{"formula": "gamma-HFeO2", "sg": "Cmcm", "case": "at 2.5 GPa", "xc": "GGA-PBEsol", "remark": "not the ground state", "magnetic moment per atom [Bohr magnetons per atom]": 0.25}
{"formula": "La6Rh4Co13", "sg": "Im-3m", "xc": "GGA-PBE", "magnetic moment per atom [Bohr magnetons per atom]": 0.77}
{"formula": "Co3Cu4Al5", "sg": "Cmm2", "case": "on the lattice of Ir3Cu4Al5", "xc": "GGA-PBEsol", "magnetic moment per atom [Bohr magnetons per atom]": 0.20}
{"formula": "Li4Fe4As3Bi", "sg": "P4mm", "case": "-2.4% uniaxial strain along [001], other dimensions held", "xc": "GGA-PBEsol", "magnetic moment per atom [Bohr magnetons per atom]": 0.11}
{"formula": "Ti3VO8", "sg": "P-4m2", "xc": "LDA+U", "magnetic moment per atom [Bohr magnetons per atom]": 0.08}
{"formula": "Hf2TiVO8", "sg": "C2/m", "case": "-2.4% biaxial strain in the (001) plane, other dimensions held", "xc": "GGA-PBEsol", "magnetic moment per atom [Bohr magnetons per atom]": 0.08}
{"formula": "Mo2Co", "sg": "Fm-3m", "xc": "LDA", "remark": "not the ground state; doubtful", "magnetic moment per atom [Bohr magnetons per atom]": 0.09}
{"formula": "Mn2SeTe", "sg": "P-6m2", "case": "-1.2% uniaxial strain along [0001]", "xc": "GGA-PBEsol", "magnetic moment per atom [Bohr magnetons per atom]": 0.00}
{"formula": "kagome FeSn", "xc": "r²SCAN", "remark": "not the ground state", "magnetic moment per atom [Bohr magnetons per atom]": 1.20}
{"formula": "WNi2Al", "sg": "Fm-3m", "case": "on the lattice of TiNi2Al", "xc": "LDA", "magnetic moment per atom [Bohr magnetons per atom]": 0.00}
{"formula": "rutile VO2", "case": "+1% uniaxial strain along [001]", "xc": "GGA-PBEsol", "magnetic moment per atom [Bohr magnetons per atom]": 0.33}
{"formula": "HfVSi", "sg": "F-43m", "xc": "r2SCAN+rVV10", "magnetic moment per atom [Bohr magnetons per atom]": 1.62}
{"formula": "W2VN3", "sg": "Immm", "case": "on the lattice of Nb2VN3", "xc": "GGA-PBEsol", "magnetic moment per atom [Bohr magnetons per atom]": 0.25}
{"formula": "CrTiHfN3", "sg": "Imm2", "xc": "GGA-PBEsol", "magnetic moment per atom [Bohr magnetons per atom]": 0.34}
{"formula": "VSnSe4", "case": "isolated sheet, +1% uniaxial strain in its plane, at right angles to a shortest lattice vector", "xc": "GGA-PBE", "remark": "doubtful", "magnetic moment per atom [Bohr magnetons per atom]": 0.13}
{"formula": "MnFe4Ni11", "sg": "Cm", "case": "-1.2% biaxial strain in the (010) plane", "xc": "GGA-PBE", "magnetic moment per atom [Bohr magnetons per atom]": 1.31}
{"formula": "NaMnVO5", "sg": "Pmn2_1", "xc": "r²SCAN", "magnetic moment per atom [Bohr magnetons per atom]": 0.38}
{"formula": "Fe2CoNi", "sg": "P4/mmm", "case": "+0.5% uniaxial strain along [001]", "xc": "GGA-PBEsol", "magnetic moment per atom [Bohr magnetons per atom]": 1.93}
{"formula": "SrBaRhO4", "sg": "I4mm", "case": "+2.4% biaxial strain in the (001) plane", "xc": "r²SCAN", "remark": "doubtful", "magnetic moment per atom [Bohr magnetons per atom]": 0.16}
{"formula": "Sr2RuSnO6", "sg": "I4/m", "case": "+2.4% uniaxial strain along [100]", "xc": "vdW-DF-C09", "remark": "not the ground state", "magnetic moment per atom [Bohr magnetons per atom]": 0.20}
{"formula": "CuIn2GeO6", "sg": "P-6m2", "xc": "PBEsol+D3(BJ)", "magnetic moment per atom [Bohr magnetons per atom]": 0.11}
{"formula": "Co2Ge", "sg": "Pnma", "xc": "vdW-DF-cx", "magnetic moment per atom [Bohr magnetons per atom]": 0.23}
{"formula": "LaMnO3", "sg": "Pnma", "case": "+1.6% biaxial strain in the (001) plane", "xc": "r²SCAN", "magnetic moment per atom [Bohr magnetons per atom]": 0.80}
{"formula": "PtCoSi", "sg": "Pm", "xc": "GGA-PBEsol", "magnetic moment per atom [Bohr magnetons per atom]": 0.22}